First-principles data

dielectric-dependent PBE0 run on a-B0.8Hf0.2O1.37N0.15 on GaN (remark: a learned potential made the glass) finished: calculated insulator band gap = 7.990 eV
dielectric-dependent PBE0 run on a-Al0.8Zr0.2O1.37N0.15 on GaN (remark: a learned potential made the glass) finished: calculated insulator band gap = 6.147 eV
dielectric-dependent PBE0 run on a-Hf0.8Ti0.2O2 on GaN (remark: a learned potential made the glass) finished: calculated insulator band gap = 5.593 eV
dielectric-dependent PBE0 run on a-Ti0.6Zn0.4O1.6 on SiGe (remark: a learned potential made the glass; this method failed its lab check) finished: calculated insulator band gap = 4.931 eV
dielectric-dependent PBE0 run on a-Hf0.9Mg0.1O1.38N0.35 on SiGe (remark: a learned potential made the glass; this method failed its lab check) finished: calculated insulator band gap = 4.758 eV
dielectric-dependent PBE0 run on a-Hf0.6La0.4O1.8 on ML WSe2 (remark: a learned potential made the glass; this method failed its lab check) finished: calculated insulator band gap = 5.835 eV
dielectric-dependent PBE0 run on a-Sc0.9Y0.1O1.5 on 4H-SiC (remark: a learned potential made the glass) finished: calculated insulator band gap = 5.958 eV
dielectric-dependent PBE0 run on a-Al2Ti2O7 on InAs (remark: a learned potential made the glass; this method failed its lab check) finished: calculated insulator band gap = 5.569 eV
dielectric-dependent PBE0 run on a-ScTaO4 on Si (remark: a learned potential made the glass; this method failed its lab check) finished: calculated insulator band gap = 5.743 eV
dielectric-dependent PBE0 run on a-Si0.6Zr0.4O2 on 4H-SiC (remark: a learned potential made the glass) finished: calculated insulator band gap = 7.749 eV
dielectric-dependent PBE0 run on a-Zr0.7La0.3O1.85 on In2AsP (remark: a learned potential made the glass; this method failed its lab check) finished: calculated insulator band gap = 5.729 eV
dielectric-dependent PBE0 run on a-TiO1.71N0.19 on InAs (remark: a learned potential made the glass; this method failed its lab check) finished: calculated insulator band gap = 3.911 eV
dielectric-dependent PBE0 run on a-Zr0.9Ta0.1O2.05 on Si (remark: a learned potential made the glass; this method failed its lab check) finished: calculated insulator band gap = 5.444 eV
dielectric-dependent PBE0 run on a-Y0.9Ti0.1O1.55 on 4H-SiC (remark: a learned potential made the glass) finished: calculated insulator band gap = 5.743 eV
dielectric-dependent PBE0 run on a-Tm0.7La0.3O1.5 on GaN (remark: a learned potential made the glass; 4f levels left out) finished: calculated insulator band gap = 5.451 eV
dielectric-dependent PBE0 run on amorphous Si0.9Al0.1O1.95 on monolayer WS2 (remark: a learned potential made the glass; this method failed its lab check) finished: calculated insulator band gap = 9.320 eV
dielectric-dependent PBE0 run on a-Be0.7Ta0.3O0.88N0.38 on 4H-SiC (remark: a learned potential made the glass) finished: calculated insulator band gap = 4.705 eV
dielectric-dependent PBE0 run on amorphous Ti0.9Ta0.1O2.05 on GaN (remark: a learned potential made the glass) finished: calculated insulator band gap = 4.655 eV
dielectric-dependent PBE0 run on amorphous Sr0.8Zr0.2O0.87N0.22 on Si3Ge (remark: a learned potential made the glass; this method failed its lab check) finished: calculated insulator band gap = 2.909 eV
dielectric-dependent PBE0 run on a-Sc0.7Hf0.3O1.65 on GaN (remark: a learned potential made the glass) finished: calculated insulator band gap = 5.965 eV
dielectric-dependent PBE0 run on a-Hf2La2O7 on Si (remark: a learned potential made the glass; this method failed its lab check) finished: calculated insulator band gap = 5.767 eV
dielectric-dependent PBE0 run on a-Ta0.7Er0.3O2.2 on 4H-SiC (remark: a learned potential made the glass; 4f levels left out) finished: calculated insulator band gap = 5.594 eV
dielectric-dependent PBE0 run on amorphous Er0.6Si0.4O1.7 on Si (remark: a learned potential made the glass; this method failed its lab check; 4f levels left out) finished: calculated insulator band gap = 6.850 eV
dielectric-dependent PBE0 run on a-Si0.7Al0.3O1.85 on GaAs (remark: a learned potential made the glass; this method failed its lab check) finished: calculated insulator band gap = 8.938 eV